Computed values

Ca1 O6 V2 (C2/m, monoclinic) by r2SCAN+rVV10 → mean atomic volume 13 Å³ per atom